Compound; Space group; System; Theory; Remark; E_vac − EF [eV]
ScTe3; -; 2D sheet; PBEsol; doubtful; 4.5
(11-20) hexagonal ScZrSnC surface; P63mc, #186; 8.3 Å film; GAM; -; 3.3
(100) tetragonal La2Cr2CSi2 surface; I4/mmm, #139; 7.9 Å film; r²SCAN; -; 3.0
(110) monoclinic Sr8RhAu2 surface; C2/m, #12; 7.6 Å film; rev-vdW-DF2; -; 2.8